Task: estimate the ωB97X-D3(BJ) result for the gas-phase abstraction Rh(EtCp)(chd) + CH3 → Rh(cyclo[CH2CHCHCHCHCH])(EtCp) + CH4 (chd: 1,3-cyclohexadiene).
Answer: q_Rh (Hirshfeld, product 1) 0.30 e, C–H internuclear separation for the new bond in the second-listed product 1.10 Å, Mayer's bond order for the new carbon-hydrogen bond in the second-listed product 1.00 and Hirshfeld charge on C in the second product -0.17 e